First-principles data

DFT (PBEsol) predicts that Zr2Fe7 [C2/m] has an average distance between Zr and its 16 nearest neighbours of 2.878 angstrom.